According to r²SCAN+D3(BJ)-ATM, SrIn₂SnO₆ (R3) has a calculated largest energy gap near the Fermi level of 2.070 eV and a calculated HOMO-LUMO energy gap ΔE_HL of 2.070 eV.
According to r2SCAN, PbSnTe₂(112̄0) surface (R3̄m) (11.2 Å thick film) has a nearest-neighbor distance averaged over all atoms of 3.094 Å, a film thickness (nucleus to nucleus) of 9.169 Å and a shortest interatomic distance d_min of 3.016 Å.
According to optPBE-vdW, CdHgIn8Sb8Se2 (Cm) has an enthalpy of mixing ΔH_mix from the R3m end members CdIn₄Sb₄Se and HgIn₄Sb₄Se of -1.090 meV per atom.
At the r2SCAN level, vanadium on the Ge site in thortveitite-type Sc₂Ge₂O₇ (C2/m) (1 in every 6 substituted) shows a total spin moment m_s of the cell of 1 Bohr magnetons and a maximum local spin moment of 0.777 Bohr magnetons.